Simulation summary

MoTiN<sub>2</sub> (I4<sub>1</sub>/amd)
functional: r2SCAN
average volume per atom: 10 A^3/atom

ZnCd<sub>5</sub>Se<sub>6</sub> (P3m1)
functional: Stillinger-Weber (force field)
average volume per atom: 27 A^3/atom